Ta2SnSe4 (Imm2) (+2.4% biaxial strain in the (100) plane) was studied in SevenNet-0 (machine-learned potential), where its energy relative to the unstrained cell equals 6.157 meV/atom and its mean in-plane stress, positive in tension equals 1.579 GPa.
Within GGA-PBEsol, CaTiGe2O7 (C2) (+1% biaxial strain in the (001) plane) is found to have an energy relative to the unstrained cell of 1.230 meV/atom and a mean in-plane stress, positive in tension of 1.735 GPa.
Sr2MgGa2As4 (C2/m) (+3% shear strain between [100] and [010]) was studied in MACE-MPA-0 (machine-learned potential), where its energy relative to the unstrained cell equals 1.331 meV/atom and its shear stress equals 0.586 GPa.
InGa4P2As3 (Imm2) (-4.5% biaxial strain in the (001) plane) was studied in GFN1-xTB (tight binding), where its energy relative to the unstrained cell equals 30.08 meV/atom and its mean in-plane stress, positive in tension equals -4.809 GPa.
Ta2RuPt (Cmmm) (-0.8% uniaxial strain along [001]) was studied in MACE-MPA-0 (machine-learned potential) (remark: doubtful), where its energy relative to the unstrained cell equals 0.459 meV/atom and its uniaxial stress, positive in tension equals -1.125 GPa.
Within GFN1-xTB (tight binding), Al5InP2As4 (P3m1) (+1% uniaxial strain along [1-100]) is found to have an energy relative to the unstrained cell of 0.493 meV/atom and a uniaxial stress, positive in tension of 0.724 GPa.
W4Se5Te3 (P3m1) (-1% biaxial strain in the (0001) plane) was studied in LDA, where its energy relative to the unstrained cell equals 2.950 meV/atom and its mean in-plane stress, positive in tension equals -2.244 GPa.
Within PET-OMat-S (machine-learned potential), Mo2IrPt5 (Amm2) (+1% biaxial strain in the (001) plane) is found to have an energy relative to the unstrained cell of 4.098 meV/atom and a mean in-plane stress, positive in tension of 4.240 GPa.
Within r²SCAN, SnPb4S2Te3 (I4mm) (+1.6% biaxial strain in the (001) plane) is found to have an energy relative to the unstrained cell of 5.709 meV/atom and a mean in-plane stress, positive in tension of 1.756 GPa.
Within N12, CuHg2InS4 (Cm) (-1.2% biaxial strain in the (100) plane) is found to have an energy relative to the unstrained cell of 2.499 meV/atom and a mean in-plane stress, positive in tension of -1.242 GPa.
Au3Cu2 (P-3m1) (+3.6% uniaxial strain along [11-20], other dimensions held) was studied in r²SCAN (remark: doubtful), where its energy relative to the unstrained cell equals 10.46 meV/atom.
Within PET-MAD-S 1.6 (machine-learned potential), ScAg2O4 (I41/a) (+1.5% uniaxial strain along [001], other dimensions held) is found to have an energy relative to the unstrained cell of 2.187 meV/atom and a uniaxial stress, positive in tension of 3.937 GPa.
Nb2V3Fe (R-3m) (+1.6% biaxial strain in the (0001) plane, other dimensions held) was studied in GGA-PBEsol, where its energy relative to the unstrained cell equals 9.810 meV/atom and its mean in-plane stress, positive in tension equals 6.868 GPa.
Within MACE-MPA-0+D3(BJ) (machine-learned potential), YBO2Se (Cmc21) (-1.2% uniaxial strain along [010]) is found to have an energy relative to the unstrained cell of 0.374 meV/atom and a uniaxial stress, positive in tension of -0.535 GPa.
Within r2SCAN+D3(BJ), C4H6Cl10Ge4 (P-1) (+1% uniaxial strain along [010]) is found to have an energy relative to the unstrained cell of -0.019 meV/atom and a uniaxial stress, positive in tension of 0.025 GPa.
ScNb3C2P2 (P3m1) (+1% uniaxial strain along [1-100]) was studied in PET-OMAD-S (machine-learned potential), where its energy relative to the unstrained cell equals 1.023 meV/atom and its uniaxial stress, positive in tension equals 2.444 GPa.